First-principles data

At the HISS level, tetragonal BeCN2 in I-42d, #122 shows a computed largest Eg near the Fermi energy of 6.471 eV and a computed HOMO-LUMO gap of 6.471 eV.
At the MACE-MPA-0+D3(BJ) (machine-learned potential) level, CaB2SiO6 in R-3 shows a C44 of 53.60 GPa and a Voigt-Reuss-Hill Poisson ratio ν_VRH of 0.267.
According to PET-OMAD-S (machine-learned potential), a neutral Sn vacancy in Sc4Ru2GaSn in R-3m (32-atom cell, from the pure elements) has an E_f of 1.55 eV.
At the r2SCAN level, an As_Ga[0] center (site 4 of 8) in monoclinic Ga8As7Sb in Pm, #6 (32-atom supercell) shows an avg. 1NN radial relaxation around the defect (+ outward, − inward) of 0.141 Å and a maximum host-atom displacement of 0.191 Å.